Simulation summary

## trigonal Zr3VGa2C2 in P-3m1
GGA-PBEsol results
cell volume per atom: 15 A^3/atom

## cubic Cr3Ge in Fm-3m, -1% biaxial strain parallel to (111)
GGA-PBEsol results
local orbital moment on the most magnetic species: 0.003 μB
strain-induced change in total energy: 2.792 meV/atom
average in-plane stress (tensile positive): -3.498 GPa

## Cs2Cu2ZrTe4 in C222
rSCAN results
remark: doubtful: it includes the strain energy of another functional's geometry
formation energy from the elements: -0.8 eV atom⁻¹

## rhombohedral Mn12Ge5 in R32
PET-OMat-S (machine-learned potential) results
B_0: 89 GPa

## tetragonal GeIn2Te4 in I-4
r²SCAN results
cell volume per atom: 37 A^3/atom

## Ti6IrBi in Pm-3, at 6 GPa
GGA-PBEsol results
near-Fermi-level density of states (DOS, window half-width ≈ 0.2 eV): 1.092 states/eV per atom

## orthorhombic Sc3InGaN5 in Imm2
MACE-MPA-0 (machine-learned potential) results
formation energy from the elements: -1.1 eV atom⁻¹

## C26H16O2 in P21/c, at 1.5 GPa
r²SCAN+D4 results
electron band mass: 1.15 m_e